Calculations on a surface Ti atom (bonded to 7 Si, and to Cl of the adsorbate; 0.1 Å above the adsorbate-free surface's top heavy atom) beside reacted AlMe2Cl (inserted into a surface bond) on bare C54-TiSi2(001) (coverage 0.64 per nm²) with r2SCAN ΔSCF on r2SCAN+rVV10 geometries (remark: its lab check passed, but had no case like this; the thin slab distorts; the surface is metastable, as it has a lower form; other products may be lower) yield a Ti 2p3/2 binding energy shift relative to the substrate peak of 0.69 eV, an initial-state contribution to the Ti 2p3/2 core-level shift relative to the substrate peak of 1.04 eV and a ΔBE_final(Ti 2p3/2) vs. substrate peak of -0.35 eV.